Computed values

According to HSE06, Al2Mg3S6 (No. 146) has a bulk modulus K of 43 GPa. According to PBEsol, Tl4MnSnF12 (R-3m) (+0.5% biaxial strain in the (0001) plane) has a cell volume per atom of 17.3 Å³ per atom.